Simulation summary

Q: What does r2SCAN give for a (11-20)-oriented surface of Mn2IrN (manganese iridium nitride) [P-6m2, No. 187] (film 9.2 angstroms in thickness) (remark: doubtful: the cells may be in different spin or electronic states, so their differences needn't come from the stated change)?
A: The E_vac − E_F is 4.28 eV.

Task: estimate the r2SCAN result for a (110)-oriented surface of Ir-In compound IrIn2 [Fm-3m, No. 225] (film 6.7 angstroms in thickness).
Answer: E_vac − E_F 4.42 eV

Q: What does r2SCAN give for a (100)-oriented surface of Fe-Co-Ni compound Fe4Co4Ni5 [I4/m, No. 87] (film 13.4 angstroms in thickness)?
A: The E_vac − E_F is 4.24 eV.

Q: What does PBEsol give for a (11-20)-oriented surface of Ag-Al compound AgAl7 [R-3m, No. 166] (film 4.3 angstroms in thickness)?
A: The E_vac − E_F is 4.27 eV.

Q: What does r2SCAN give for the (100) surface of Ba4SbBiO [I4mm] (7.8 Å film)?
A: The E_vac − E_F is 2.67 eV.

Task: estimate the r2SCAN result for a (101)-oriented surface of Fe-Co-Ga compound FeCo3Ga2 [P4/mmm, No. 123] (film 10.8 angstroms in thickness).
Answer: E_vac − E_F 4.26 eV

Task: estimate the PBEsol result for a (100)-oriented surface of Pd-Ni compound PdNi2 [Immm, No. 71] (film 6.5 angstroms in thickness).
Answer: E_vac − E_F 4.66 eV

Q: What does HSE06 give for a (001)-oriented surface of Mg3WN3 (magnesium tungsten nitride) [Cmcm, No. 63] (film 6.6 angstroms in thickness)?
A: The E_vac − E_F is 3.18 eV.

Task: estimate the HSE06 result for a (0001)-oriented surface of Ni-Cu compound NiCu2 [P-3m1, No. 164] (film 12.2 angstroms in thickness) (remark: doubtful).
Answer: E_vac − E_F 4.71 eV

Task: estimate the PBEsol result for a (100)-oriented surface of Y-Sc-Au compound Y2ScAu [Imm2, No. 44] (film 5.4 angstroms in thickness).
Answer: E_vac − E_F 3.34 eV

Task: estimate the HSE06 result for a (0001)-oriented surface of Ca-Ru-Zn compound Ca2RuZn6 [P-3m1, No. 164] (film 5.8 angstroms in thickness).
Answer: E_vac − E_F 3.67 eV

Task: estimate the r2SCAN result for a (100)-oriented surface of Zr-Ni-Ga compound Zr4NiGa [I422, No. 97] (film 6.7 angstroms in thickness).
Answer: E_vac − E_F 3.15 eV

Q: What does r2SCAN give for Sb substituting for Se (3-fold site) in a sheet of ZrSe3 (8.33% Sb) (remark: doubtful: the cells may differ in a second way, such as a distortion that only some of them made, so their differences needn't come from the stated change)?
A: The E_vac − E_F is 5.40 eV.

Task: estimate the PBEsol+SOC result for a (11-20)-oriented surface of Li2UN2 (lithium uranium nitride) [P-3m1, No. 164] (film 5.2 angstroms in thickness) (remark: doubtful).
Answer: E_vac − E_F 3.02 eV

Q: What does LDA give for a (110)-oriented surface of Hf-Pt-Cu-In compound HfPtCuIn [F-43m, No. 216] (film 9.1 angstroms in thickness)?
A: The E_vac − E_F is 4.25 eV.

Q: What does r2SCAN give for a thin (100)-oriented layer of CaZn2GaSi (calcium zinc gallium silicide) (ca. 8 Å thick, in the ordered crystal's own setting, outermost Ca sites occupied by Ba)?
A: The E_vac − E_F is 3.25 eV.

Q: What does TM give for a (100)-oriented surface of Hf2IrSi2 (hafnium iridium silicide) [Immm, No. 71] (film 7.5 angstroms in thickness)?
A: The E_vac − E_F is 4.39 eV.

Q: What does r2SCAN give for a (100)-oriented surface of Sr-Hg-In compound SrHg2In2 [I4/mmm, No. 139] (film 6.9 angstroms in thickness)?
A: The E_vac − E_F is 3.73 eV.

Q: What does BEEF-vdW give for a (010)-oriented surface of PtSbSe [Pmn21, No. 31] (film 20.7 angstroms in thickness)?
A: The E_vac − E_F is 4.50 eV.

Task: estimate the r2SCAN result for a thin (100)-oriented layer of molybdenum monoboride (~8 Å thick).
Answer: E_vac − E_F 4.35 eV

Q: What does r²SCAN+SOC give for the (101) surface of KRh2P2 [I4/mmm] (11.1 Å film)?
A: The E_vac − E_F is 4.41 eV.

Task: estimate the MGGAC result for a (10-10)-oriented surface of ReB2-type ruthenium diboride (film 10.0 angstroms in thickness).
Answer: E_vac − E_F 4.90 eV

Task: estimate the PBEsol result for a thin (11-20)-oriented layer of V3PO7 (ca. 8 Å thick, in the ordered crystal's own setting, outermost V sites occupied by Mn).
Answer: E_vac − E_F 4.25 eV

Task: estimate the PBEsol result for the (100) surface of MoMn2B4 [Immm] (6.0 Å film).
Answer: E_vac − E_F 4.97 eV